compound & case & functional & remark & C 1s binding energy (referenced to the vacuum level of the adsorbate-free surface, calibrated to one measured line) [eV] \\
\hline
amorphous SiO2 surface at a coverage of 4.1 Si-CH3 groups per nm² & C atom (in CH3; bonded to 3 H, and to Si of the surface) of reacted AlMe3 (split into C2H6Al (on O) and CH3 (on Si)), θ = 0.69 nm⁻² & HSE06 ΔSCF on r2SCAN+rVV10 geometries & its lab check passed, but had no case like this; one small patch, and a learned potential made the glass; other products may be lower & 289.32 \\